DFT results

EAM (force field) predicts that Mo [Im-3m] (+1.5% biaxial strain in the (001) plane, other dimensions held) has an E(ε) − E(0) of 13.14 meV per atom and a mean in-plane stress σ_∥ (positive = tensile) of 8.656 GPa.